Computed values

At the r²SCAN level, Na substituting for Cd (next to 4 Br and 2 S) in CdSbS2Br [C2/m] (1 in 6) shows a substitution energy of 0.15 eV.